An O atom (bonded to 2 In and 1 Ga; to 2 In, 1 Ga and 1 Zn without the defect; 2.77 Å from the defect) at interstitial H (charge +1; as a hydroxyl; nearest metals Ga at 2.5 Å, In at 2.6 Å, In at 2.7 Å, In at 2.9 Å and Ga at 2.9 Å) in amorphous InGaZnO4 was studied in HSE06 on r²SCAN geometries (remark: such values missed their lab check; a learned potential made the glass; includes a lasting rearrangement of the glass), where its quadrupole coupling C_Q of ¹⁷O equals 4.70 MHz. Within LAK on r²SCAN geometries, an O atom (bonded to 1 In and 2 Zn; 3.17 Å from the defect) at an O vacancy (charge 0; the missing O was bonded to 3 In and 1 Zn; nearest metals In at 1.5 Å, Zn at 1.8 Å, In at 2.3 Å, In at 2.9 Å and Zn at 3.3 Å) in amorphous InGaZnO_x (In/Ga/Zn molar ratio 5/1/6) (remark: such values missed their lab check; a learned potential made the glass) is found to have a quadrupole coupling C_Q of ¹⁷O of -3.14 MHz. An O atom (bonded to 3 In and 1 Zn; 3.08 Å from the defect) at interstitial H (charge -1; as H on metal; nearest metals In at 1.9 Å, In at 2.0 Å, Zn at 3.1 Å, Zn at 3.3 Å and Zn at 3.5 Å) in amorphous InGaZnO_x (In/Ga/Zn molar ratio 2/1/2) was studied in LAK on r²SCAN geometries (remark: such values missed their lab check; a learned potential made the glass; usually not the lowest form at this charge; includes a lasting rearrangement of the glass), where its quadrupole coupling C_Q of ¹⁷O equals -1.59 MHz. An O atom (bonded to 1 In, 1 Ga and 1 Zn; 3.21 Å from the defect) at an O vacancy holding one H (charge -1; as H on metal; the missing O was bonded to 2 In and 2 Zn; nearest metals Zn at 2.0 Å, In at 2.3 Å, In at 2.4 Å, Ga at 2.5 Å and Zn at 2.6 Å) in amorphous InGaZnO_x (In/Ga/Zn molar ratio 3/1/1) was studied in DFT-r2SCAN (remark: such values missed their lab check; a learned potential made the glass; it may ionize in a larger cell; metals trap two of the electrons, and in HSE06 such forms are almost never as stable as charge +1), where its quadrupole coupling C_Q of ¹⁷O equals 4.64 MHz and its field-gradient asymmetry η equals 0.67. An O atom (bonded to 2 In and 1 Ga; 2.24 Å from the defect) at an O vacancy holding two H (charge 0; as two H on metals; the missing O was bonded to 2 In, 1 Ga and 1 Zn; nearest metals In at 1.8 Å, Ga at 2.1 Å, Zn at 2.4 Å, In at 2.4 Å and In at 3.4 Å) in amorphous InGaZnO_x (In/Ga/Zn molar ratio 2/3/1) was studied in HSE06 on r²SCAN geometries (remark: such values missed their lab check; a learned potential made the glass), where its quadrupole coupling C_Q of ¹⁷O equals 5.27 MHz. Within LAK on r²SCAN geometries, an O atom (bonded to 1 In, 1 Ga and 1 Zn; 3.17 Å from the defect) at an O vacancy (charge +2; the missing O was bonded to 2 In and 2 Zn; nearest metals Zn at 2.2 Å, Zn at 2.4 Å, In at 2.5 Å, In at 2.7 Å and Ga at 2.9 Å) in amorphous In-Ga-Zn oxide (In:Ga:Zn = 2:1:1) (remark: such values missed their lab check; a learned potential made the glass; includes a lasting rearrangement of the glass) is found to have a quadrupole coupling C_Q of ¹⁷O of 5.51 MHz. Within HSE06 on r²SCAN geometries, an O atom (bonded to 3 In and 1 Zn; 2.70 Å from the defect) at an O vacancy holding two H (charge 0; as two H on metals; the missing O was bonded to 3 In and 1 Zn; nearest metals In at 2.1 Å, In at 2.2 Å, Zn at 2.3 Å, In at 3.1 Å and In at 3.2 Å) in amorphous In-Ga-Zn oxide (In:Ga:Zn = 10:1:1) (remark: such values missed their lab check; a learned potential made the glass) is found to have a quadrupole coupling C_Q of ¹⁷O of 1.94 MHz. Within HSE06 on r²SCAN geometries, an O atom (bonded to 3 Ga; 3.89 Å from the defect) at interstitial H (charge +1; as a hydroxyl; nearest metals Ga at 2.3 Å, Ga at 2.4 Å, Ga at 2.4 Å, Ga at 2.8 Å and Ga at 3.0 Å) in amorphous form of Ga2O3 (remark: such values missed their lab check; a learned potential made the glass) is found to have a quadrupole coupling C_Q of ¹⁷O of 5.02 MHz. Within r²SCAN with semicore states, an O atom (bonded to 2 Ga and 1 Zn at 1.84 to 2.12 Å) in amorphous InGaZnO_x (In/Ga/Zn molar ratio 1/3/6) (quenched sample no. 2, free of defects) (remark: such values missed their lab check; a learned potential made the glass) is found to have a quadrupole coupling C_Q of ¹⁷O of -4.57 MHz. Within DFT-r2SCAN, an O atom (bonded to 1 In, 1 Ga and 1 Zn; 2.53 Å from the defect) at interstitial H (charge -1; as H on metal; nearest metals Ga at 1.6 Å, Ga at 2.5 Å, Zn at 2.8 Å, Zn at 2.9 Å and Zn at 3.4 Å) in amorphous InGaZnO_x (In/Ga/Zn molar ratio 1/3/2) (remark: such values missed their lab check; a learned potential made the glass; usually not the lowest form at this charge; includes a lasting rearrangement of the glass) is found to have a quadrupole coupling C_Q of ¹⁷O of 5.13 MHz and a field-gradient asymmetry η of 0.56. An O atom (bonded to 2 In, 1 Ga and 1 Zn at 2.05 to 2.17 Å) in amorphous InGaZnO_x (In/Ga/Zn molar ratio 4/1/1) (quenched sample no. 1, free of defects) was studied in r²SCAN with semicore states (remark: such values missed their lab check; a learned potential made the glass), where its quadrupole coupling C_Q of ¹⁷O equals -2.13 MHz. Within LAK on r²SCAN geometries, an O atom (bonded to 4 In; 3.40 Å from the defect) at interstitial H (charge -1; as a hydroxyl; nearest metals In at 2.6 Å, In at 2.6 Å, In at 2.8 Å, In at 2.9 Å and In at 3.0 Å) in amorphous In2O3 (remark: such values missed their lab check; a learned potential made the glass; it may ionize in a larger cell; metals trap two of the electrons, and in HSE06 such forms are almost never as stable as charge +1; includes a lasting rearrangement of the glass) is found to have a quadrupole coupling C_Q of ¹⁷O of 2.56 MHz. Within r²SCAN with semicore states, an O atom (bonded to 2 In, 1 Ga and 1 Zn at 1.87 to 2.22 Å) in amorphous In-Ga-Zn oxide (In:Ga:Zn = 4:2:3) (defect-free, quenched sample 3) (remark: such values missed their lab check; a learned potential made the glass) is found to have a quadrupole coupling C_Q of ¹⁷O of 2.88 MHz. Within LAK on r²SCAN geometries, an O atom (bonded to 2 In, 1 Ga and 1 Zn; to 1 In, 1 Ga and 1 Zn without the defect; 2.42 Å from the defect) at an O vacancy holding two H (charge +2; as one H on metal and a hydroxyl; the missing O was bonded to 1 In, 2 Ga and 1 Zn; nearest metals Zn at 1.8 Å, In at 2.0 Å, Ga at 2.4 Å, Ga at 2.8 Å and Ga at 3.2 Å) in amorphous InGaZnO_x (In/Ga/Zn molar ratio 1/2/1) (remark: such values missed their lab check; a learned potential made the glass; includes a lasting rearrangement of the glass) is found to have a quadrupole coupling C_Q of ¹⁷O of -2.62 MHz. Within DFT-r2SCAN, an O atom (bonded to 1 In, 1 Ga and 2 Zn; 2.84 Å from the defect) at an O vacancy holding one H (charge +1; as H on metal; the missing O was bonded to 1 In, 2 Ga and 1 Zn; nearest metals Ga at 1.8 Å, Zn at 2.0 Å, Ga at 2.3 Å, In at 2.6 Å and In at 3.3 Å) in amorphous In-Ga-Zn oxide (In:Ga:Zn = 2:1:3) (remark: such values missed their lab check; a learned potential made the glass) is found to have a quadrupole coupling C_Q of ¹⁷O of -2.33 MHz and a field-gradient asymmetry η of 0.38. An O atom (bonded to 2 Ga and 1 Zn; 3.64 Å from the defect) at an O vacancy (charge +2; the missing O was bonded to 3 Ga and 1 Zn; nearest metals Ga at 1.9 Å, Zn at 2.4 Å, Ga at 2.4 Å, Ga at 2.5 Å and Ga at 3.2 Å) in amorphous GaZnO_x (Ga/Zn = 5/1) was studied in DFT-r2SCAN (remark: such values missed their lab check; a learned potential made the glass), where its quadrupole coupling C_Q of ¹⁷O equals 3.71 MHz and its field-gradient asymmetry η equals 0.73. Within LAK on r²SCAN geometries, an O atom (bonded to 1 In and 3 Zn; 2.31 Å from the defect) at interstitial H (charge +1; as a hydroxyl; nearest metals Zn at 2.4 Å, Zn at 2.4 Å, Zn at 2.5 Å, Zn at 2.9 Å and Zn at 2.9 Å) in amorphous InZnO_x (In/Zn = 1/3) (remark: such values missed their lab check; a learned potential made the glass) is found to have a quadrupole coupling C_Q of ¹⁷O of 2.60 MHz. Within HSE06 on r²SCAN geometries, an O atom (bonded to 1 Ga and 3 Zn at 1.90 to 2.03 Å) in amorphous Ga-Zn oxide (Ga:Zn = 1:5) (defect-free, quenched sample 2) (remark: such values missed their lab check; a learned potential made the glass) is found to have a quadrupole coupling C_Q of ¹⁷O of -2.98 MHz. Within HSE06 on r²SCAN geometries, an O atom (bonded to 3 In; 3.92 Å from the defect) at interstitial H (charge +1; as a hydroxyl; nearest metals In at 2.4 Å, Ga at 2.7 Å, In at 2.7 Å, In at 2.8 Å and In at 2.9 Å) in amorphous InGaO_x (In/Ga = 3/1) (remark: such values missed their lab check; a learned potential made the glass) is found to have a quadrupole coupling C_Q of ¹⁷O of 4.30 MHz. An O atom (bonded to 3 Ga at 1.89 to 1.96 Å) in amorphous GaZnO_x (Ga/Zn = 2/1) (quenched sample no. 2, free of defects) was studied in HSE06 on r²SCAN geometries (remark: such values missed their lab check; a learned potential made the glass), where its quadrupole coupling C_Q of ¹⁷O equals 4.48 MHz. Within LAK on r²SCAN geometries, an O atom (bonded to 1 Ga and 2 Zn; 3.18 Å from the defect) at an O vacancy (charge 0; the missing O was bonded to 1 In, 1 Ga and 2 Zn; nearest metals Zn at 1.6 Å, In at 1.9 Å, Zn at 2.3 Å, Ga at 2.5 Å and Zn at 3.2 Å) in amorphous InGaZnO_x (In/Ga/Zn molar ratio 1/1/2) (remark: such values missed their lab check; a learned potential made the glass; it may ionize in a larger cell; includes a lasting rearrangement of the glass) is found to have a quadrupole coupling C_Q of ¹⁷O of 5.58 MHz. An O atom (bonded to 2 Ga and 1 Zn; 3.40 Å from the defect) at interstitial H (charge -1; as H on metal; nearest metals Zn at 1.8 Å, In at 1.9 Å, In at 2.8 Å, Zn at 3.1 Å and Ga at 3.3 Å) in amorphous InGaZnO_x (In/Ga/Zn molar ratio 3/1/2) was studied in LAK on r²SCAN geometries (remark: such values missed their lab check; a learned potential made the glass; usually not the lowest form at this charge), where its quadrupole coupling C_Q of ¹⁷O equals 4.94 MHz. An O atom (bonded to 2 In and 1 Ga; 2.68 Å from the defect) at interstitial H (charge -1; as a hydroxyl; nearest metals Ga at 2.4 Å, Ga at 2.5 Å, In at 2.7 Å, In at 2.7 Å and Ga at 2.7 Å) in amorphous In-Ga oxide (In:Ga = 1:1) was studied in HSE06 on r²SCAN geometries (remark: such values missed their lab check; a learned potential made the glass; metals trap two of the electrons, and in HSE06 such forms are almost never as stable as charge +1; includes a lasting rearrangement of the glass), where its quadrupole coupling C_Q of ¹⁷O equals 4.72 MHz. Within HSE06 on r²SCAN geometries, an O atom (bonded to 1 Ga and 2 Zn at 1.81 to 1.99 Å) in amorphous GaZnO_x (Ga/Zn = 1/1) (quenched sample no. 2, free of defects) (remark: such values missed their lab check; a learned potential made the glass) is found to have a quadrupole coupling C_Q of ¹⁷O of 5.03 MHz.